Calculated properties

formula & symmetry & case & functional & remark & result \\
\hline
SiC & P63mc & interstitial Ni at the Si core of the basal 90° Shockley partial, 4H polytype, Burgers vector 1/3⟨1-100⟩, line along ⟨11-20⟩, glide plane (0001), core structure: glide set, with the single-period reconstruction, one defect per 12.3 Å of line & dielectric-dependent r2SCAN hybrid on r2SCAN geometries & the same calculation in r2SCAN missed its lab check in Si; the clean core has a lower form, which was corrected for & E_b to the dislocation (q = 0, E_b > 0 attractive) 1.70 eV \\
cubic InP & No. 216 & C_In at the In core of the 30° Shockley partial dislocation, Burgers vector 1/6⟨112⟩, line along ⟨110⟩, glide plane (111), core structure: glide set, with its core atoms paired along the line, one defect per 16.7 Å of line & r²SCAN & this method missed its lab check in Si & E_b to the dislocation (q = 0, E_b > 0 attractive) 1.50 eV \\
cubic GaAs & No. 216 & P substituting for As at the Ga core of the full 60° dislocation, Burgers vector 1/2⟨110⟩, line along ⟨110⟩, glide plane (111), core structure: glide set, with a 5/7 ring and a single period, one defect per 16.0 Å of line & r²SCAN & this method missed its lab check in Si & E_b to the dislocation (q = 0, E_b > 0 attractive) 0.13 eV \\
Si & Fd-3m & Au on Si's site at the perfect 60° dislocation, Burgers vector 1/2⟨110⟩, line along ⟨110⟩, glide plane (111), core structure: glide set, with a 5/7 ring and its core atoms paired along the line, one defect per 15.4 Å of line & HSE06 on r2SCAN geometries & the same calculation in r2SCAN missed its lab check & dislocation binding energy for a Fermi level 0.23 eV above the valence band maximum, positive if attractive 2.03 eV; dislocation binding energy for a Fermi level 0.73 eV above the valence band maximum, positive if attractive 1.68 eV \\